Within r²SCAN molecular dynamics, one impact of a neutral 25 eV Ar atom on Si(111), with one OH on each top Si atom (incident along the normal, aimed at a point 0.1 Å from the highest Si atom, on a line that passes 0.70 Å from H 2.1 Å above the top and 0.18 Å from O 1.7 Å above the top, slab at 0 K, depths below the host's highest atom, negative above it) (remark: one trajectory, not a mean) is found to have a kinetic energy of the projectile (at 82.7 fs) of 0.50 eV, a kinetic energy of the projectile (at 123.3 fs) of 0.39 eV, a kinetic energy of the projectile (at 164 fs) of 0.37 eV, a kinetic energy of the projectile (at 205.1 fs) of 0.43 eV and a kinetic energy of the projectile (at 245.4 fs) of 0.46 eV.
Within r²SCAN molecular dynamics, one impact of a neutral 15 eV Ar atom on adsorbate-free GaN(101̄0) (incident along the normal, on a line that passes 1.79 Å from N at the top and 1.80 Å from Ga 0.3 Å below the top, slab at 0 K, depths below the host's highest atom, negative above it) (remark: one trajectory, not a mean) is found to have a kinetic energy of the projectile (at 1.3 fs) of 15.04 eV, a kinetic energy of the projectile (at 8.9 fs) of 15.05 eV, a kinetic energy of the projectile (at 16.5 fs) of 14.66 eV, a kinetic energy of the projectile (at 24.2 fs) of 12.69 eV, a kinetic energy of the projectile (at 34.2 fs) of 6.01 eV and a kinetic energy of the projectile (at 38.1 fs) of 3.21 eV.